Simulation summary

Q: What does r2SCAN+rVV10 give for the reaction CF3COOH → O2CCF3* + H* (opening one of the surface's Si-O bonds) on amorphous SiO$_2$ with 4.1 OH per 100 Å² of surface (1.45 nm² supercell) (remark: this method missed its lab check on barriers; a lower path may exist; one patch of a glass that a learned potential made; the slab has a lower form)?
A: The activation barrier (from the adsorbed state) is 1.47 eV and the transition-state energy (relative to the separated reactants) is 0.45 eV.

Task: estimate the RPBE//r2SCAN+rVV10 result for the etch step (*Si)3SiH + MeOH(g) → (*Si)3Si(OCH3) + H2(g) (MeOH replacing H) on Si(111), with one H on each top Si atom (1.15 nm² cell) (remark: r2SCAN+rVV10 missed its lab check on barriers).
Answer: activation barrier (from the adsorbed state) 1.69 eV, transition-state energy (relative to the separated reactants) 1.84 eV, reverse barrier (from the adsorbed products) 2.12 eV and overall barrier (largest rise from any state to a later one, desorption included) 1.84 eV

Task: estimate the rev-vdW-DF2//r2SCAN+rVV10 result for the reaction MoF6 → MoF5* + F* at a full inhibitor layer of butylphosphonic acid (bound by BuPO3H2 → PC4H10O3* + ½ H2; 5.6 per nm²) on bare TiN(100) slab (1.78 nm² supercell) (remark: not checked against measurements; from a constrained structure, not a true saddle; its electronic state is in doubt; the adsorbed precursor is ionized, so this holds only at about one per cell).
Answer: activation barrier (from the adsorbed state) 6.78 eV

Task: estimate the optB88-vdW//r2SCAN+rVV10 result for the reaction Ru(PhEt)(Et-chd·H)* + H2 → RuH(PhEt)(Et-chd·H)* + H* (with that H on an atom that held the fragment) on TiO$_2$ (amorphous, 4.1 OH/nm²) with the adsorbate from O-H* + Ru(PhEt)(Et-chd) → O-Ru(PhEt)(Et-chd·H)* (1.46 nm² supercell) (remark: not checked against measurements; a lower path may exist; one patch of a glass that a learned potential made; the precursor's own reaction is doubtful).
Answer: activation barrier (from the adsorbed state) 1.17 eV and transition-state energy (relative to the separated reactants) 1.04 eV

Task: estimate the ωB97M-V//r2SCAN+rVV10 result for the reaction O-H* + butanal → O-(butanal·H)* on hydroxylated monoclinic ZrO2(-111), with 4.5 bridging OH per nm² (1.33 nm² cell) (remark: r2SCAN+rVV10 missed its lab check on barriers; includes a rearrangement of the surface).
Answer: activation barrier (from the adsorbed state) 0.75 eV

Q: What does r2SCAN+rVV10 give for the reaction GeCl2(g) → GeCl2* (addition to dangling bonds; the Ge atom bridges the two sites) at the two atoms of one dimer (bare Ge and bare Ge) on otherwise H-covered Si(001) with a (2×1) reconstruction (2.36 nm² surface cell) (remark: this method missed its lab check on barriers; no saddle was found; the barrier from the intact adsorbed state is unknown)?
A: The activation barrier (from the start of the path) is 0.00 eV.

Task: estimate the r2SCAN+rVV10 result for the reaction N-H* + SiH4 → N-SiH3* + H2 (first ligand exchange) on β-Si$_3$N$_4$ (0001) surface with NH$_2$ and NH densities of 6.0 and 6.0 nm⁻², respectively (1.50 nm² surface cell) (remark: this method missed its lab check on barriers).
Answer: activation barrier (from the adsorbed state) 1.45 eV, transition-state energy (relative to the separated reactants) 1.22 eV, reverse barrier (from the adsorbed products) 1.85 eV and overall barrier (largest rise from any state to a later one, desorption included) 1.45 eV

Task: estimate the rev-vdW-DF2//r2SCAN+rVV10 result for the etch step *Al + *NH2 + HF(g) → *Al-F + NH3(g) (HF turning NH2 into NH3) on AlN(10$\bar{1}$0) with all top-layer Al and N atoms singly terminated by NH$_2$ and H, respectively (0.93 nm² surface cell) (remark: not checked against measurements; a higher saddle may lie on the way; the saddle covers only a later part of the step).
Answer: activation barrier (from the start of the path) 0.61 eV and transition-state energy (relative to the separated reactants) -0.47 eV

Q: What does RPBE//r2SCAN+rVV10 give for the reaction Cl* + H* → HCl(g) (recombinative desorption) at neighbouring atoms of two dimers in one row (Ge-Cl and Ge-H) on otherwise clean Ge(001)-2×1 with in-plane strain ε∥ = −3.0% (2.41 nm² surface cell) (remark: r2SCAN+rVV10 missed its lab check on barriers; a state with two lone dangling bonds may have a lower, spin-polarized form)?
A: The activation barrier is 1.09 eV, the reverse barrier (from the adsorbed products) is 0.02 eV and the overall barrier (largest rise from any state to a later one, desorption included) is 1.09 eV.

Task: estimate the rev-vdW-DF2 on r2SCAN+rVV10 geometries result for the reaction Si-H + HF → Si-F + H2 of one molecule with one Si-H bond in amorphous SiC:H dielectric whose H atomic fraction is 42% (represented by Si$_{40}$C$_{44}$H$_{60}$) (for the bond with the lowest-energy transition state found) (remark: barely checked against measurements; the glass is a bond-switching model; probably about 0.2 eV too low, to judge by coupled cluster on molecules).
Answer: activation barrier (from the molecule's lowest state beside the bond) 1.12 eV

Q: What does rev-vdW-DF2//r2SCAN+rVV10 give for the reaction Cl* + H* → HCl(g) (recombinative desorption) at neighbouring atoms of two dimers in one row (Si-Cl and C-H) on otherwise bare Si(001)-(2×1) (2.36 nm² surface cell) (remark: r2SCAN+rVV10 missed its lab check on barriers; a higher saddle may lie on the way; a state with two lone dangling bonds may have a lower, spin-polarized form; other bonds change too; the surface rearranged as it relaxed)?
A: The activation barrier is 2.21 eV, the reverse barrier (from the adsorbed products) is 0.02 eV and the overall barrier (largest rise from any state to a later one, desorption included) is 2.48 eV.

Q: What does optB88-vdW//r2SCAN+rVV10 give for the reaction Si(OH)(OtBu)3 → Si(OH)(OtBu)2* + OtBu* (Si(OH)(OtBu)3 = tris(tert-butoxy)(hydroxy)silane) on bare Ru(0001) (1.01 nm² cell) (remark: r2SCAN+rVV10 missed its lab check on barriers; crowded by its periodic images)?
A: The activation barrier (from the adsorbed state) is 0.69 eV and the transition-state energy (relative to the separated reactants) is -1.01 eV.

Q: What does r2SCAN+rVV10 give for the reaction MoF6 → MoF5* + F* on bare cubic TaN(100), distorted (1.54 nm² supercell) (remark: this method missed its lab check on barriers; a lower path may exist; a structure isn't fully relaxed; the ideal slab's distortion is peculiar to this cell)?
A: The activation barrier (from the adsorbed state) is 0.06 eV and the transition-state energy (relative to the separated reactants) is -5.82 eV.

Task: estimate the HSE06-D3(BJ)//r2SCAN+rVV10 result for the reaction triazole → C2H2N3* + H* (by N-H scission; triazole = 1,2,4-triazole) on amorphous HfO$_2$ with 6.7 OH per 100 Å² of surface (1.19 nm² supercell) (remark: r2SCAN+rVV10 missed its lab check on barriers; one patch of a glass that a learned potential made).
Answer: activation barrier (from the adsorbed state) 0.44 eV and transition-state energy (relative to the separated reactants) -1.08 eV

Q: What does HSE06-D3(BJ)//r2SCAN+rVV10 give for the etch step *AsH + HF(g) → F (on 2 Ga) + *AsH-H (HF splitting its H-F bond) on GaAs(100)-(2×2), ending in As dimers with one H each (1.28 nm² surface cell) (remark: not checked against measurements)?
A: The activation barrier (from the adsorbed state) is 1.05 eV, the transition-state energy (relative to the separated reactants) is 0.77 eV and the reverse barrier is 0.69 eV.

Task: estimate the rev-vdW-DF2//r2SCAN+rVV10 result for the reaction N-H* + Ru(EtCp)2 → N-Ru(EtCp)* + EtCpH (Ru(EtCp)2 = bis(ethylcyclopentadienyl)ruthenium) on amorphous Si$_2$N$_2$O with surface coverages of 1.7 nm⁻² for NH$_2$, 3.4 nm⁻² for OH and 3.4 nm⁻² for NH (1.18 nm² supercell) (remark: r2SCAN+rVV10 missed its lab check on barriers; its edge-sharing tetrahedra may be unusually reactive; one patch of a glass that a learned potential made; the slab has a lower form).
Answer: activation barrier (from the adsorbed state) 2.16 eV and transition-state energy (relative to the separated reactants) 1.32 eV